Crystal; Symmetry; Method; Conduction-electron plasma energy [eV]
SrCaNb₂O₆; Pmn2₁; r²SCAN, from the optical spectrum; 4.23
NiCuGa₄; P4/mmm; r²SCAN, from the optical spectrum; 8.23